r²SCAN predicts that HfTiNbPt [P4mm, No. 99] has a field gradient Vzz (Hf) of 6.54 ×10²¹ V/m², a field gradient's asymmetry (Hf) of 0.00, a quadrupole coupling size (Hf) of 533 MHz, a highest NQR line (Hf) of 114 MHz, a field gradient Vzz (Ti) of 1.39 ×10²¹ V/m² and a field gradient's asymmetry (Ti) of 0.00.
r²SCAN predicts that Ba3La2Ge4 [P21/c] has a formation energy of -0.82 eV/atom.
r2SCAN+U gives BaYCuCoO5 [P4mm, No. 99] a volume of 12.7 Å³/atom.
r2SCAN+rVV10 gives NH3SO3 [Pbca, No. 61] an electron density of states mass of 0.54 m_e, an effective density of conduction states at 300 K of 9.8e+18 per cm³, a distance to the next conduction band of 1.13 eV, a hole mass of 28 m_e, a hole density of states mass of 30 m_e and an effective density of valence states at 300 K of 4.2e+21 per cm³.
r²SCAN gives Ca3Ag2Si4 [C2/m, No. 12] an absorption of a small sphere in water (400 to 700 nm) of 14 μm²/μm³ and an absorption of a small sphere in water (700 to 1350 nm) of 7.6 μm²/μm³.
r2SCAN + SOC gives hexagonal perovskite barium nickelate a valence spin splitting of 0.00 meV, a valence spin splitting coefficient α of 0.00 eV Å, a conduction spin splitting of 0.00 meV and a conduction spin splitting coefficient α of 0.00 eV Å.
r²SCAN predicts that Pd2PtAu [R3m, No. 160] has an interband ε2 (0.5 eV) of 132, an interband ε2 (0.75 eV) of 64, an interband ε2 (1 eV) of 39, an interband ε2 (1.25 eV) of 32, an interband ε2 (1.5 eV) of 29 and an interband ε2 (2 eV) of 20.
r²SCAN predicts that ZrAgIn [P63/mmc] has an absorption of a small sphere in water (400 to 700 nm) of 17 μm²/μm³ and an absorption of a small sphere in water (700 to 1350 nm) of 4.3 μm²/μm³.
r²SCAN gives Rb2CdP2O7 [P21/c, No. 14] a hole mass (normal to the bc plane) of 5.9 m_e.
HSE06 gives C12H12Br2CdN4O6 [Fdd2] a calculated least direct gap of 2.87 eV and a calculated band gap with spin-orbit coupling of 2.83 eV.
r²SCAN predicts that ZrCuAu2 [Pmmn, No. 59] has an electrons per atom (filled shells, Zr 4d) of 3.2, a band centre from the Fermi level (filled shells, Zr 4d) of -2.91 eV, an electrons per atom (filled shells, Cu 3d) of 9.7, a band centre from the Fermi level (filled shells, Cu 3d) of -2.87 eV, an electrons per atom (filled shells, Au 5d) of 9.6 and a band centre from the Fermi level (filled shells, Au 5d) of -5.27 eV.
r²SCAN gives ScPd3Au2 [Cmmm, No. 65] a bulk modulus of 159 GPa.
HSE06 predicts that TbMnO4 [I41/amd, No. 141] (remark: 4f levels left out) has a calculated least direct gap of 3.27 eV.
r²SCAN predicts that Cu3SeS [P63mc] has a bulk modulus of 84 GPa.
HSE06 predicts that Cs2Zr(AsO4)2 [P-3, No. 147] has a calculated band gap of 6.09 eV.
r²SCAN gives Ti3Co2Rh [P4/mmm] a mean Bader charge (Ti) of 1.35 e, a mean Bader charge (Co) of -1.28 e and a mean Bader charge (Rh) of -1.50 e.
r²SCAN gives Ca2Ir2GeSi [P4mm, No. 99] a mean Bader charge (Ca) of 1.33 e, a mean Bader charge (Ir) of -1.25 e, a mean Bader charge (Ge) of -0.44 e and a mean Bader charge (Si) of 0.28 e.
r²SCAN predicts that FeRhAl2 [I4/mmm, No. 139] has an electrons per atom (filled shells, Fe 3d) of 6.9, a band centre from the Fermi level (filled shells, Fe 3d) of -2.33 eV, an electrons per atom (filled shells, Rh 4d) of 8.5, a band centre from the Fermi level (filled shells, Rh 4d) of -3.39 eV, an electrons per atom (filled shells, Al 3p) of 2.2 and a band centre from the Fermi level (filled shells, Al 3p) of -4.32 eV.
r²SCAN predicts that Sc2CoAs [Amm2, No. 38] has a states at the Fermi level of 0.28 per eV per atom.
r2SCAN+U gives Rb4SrNp3O12 [Im-3m, No. 229] a nearest neighbours (Np–O) of 1.91 Å, a nearest neighbours (Sr–O) of 2.45 Å and a nearest neighbours (Rb–O) of 3.08 Å.
r2SCAN+rVV10 gives Cs3K3CdCl8 [R-3m] a mean Bader charge (Cs) of 0.86 e, a mean Bader charge (K) of 0.86 e, a mean Bader charge (Cd) of 1.23 e and a mean Bader charge (Cl) of -0.80 e.
r²SCAN predicts that Nb4NiRh4 [I4/mmm, No. 139] has a states at the Fermi level of 0.99 per eV per atom.
r2SCAN+U gives Ba2TaWO6 [Fm-3m, No. 225] an electrons per atom (filled shells, O 2p) of 5.0 and a band centre from the valence band top (filled shells, O 2p) of -4.59 eV.
HSE06 gives ScSbTe3 [Pnma, No. 62] a calculated band gap of 1.15 eV.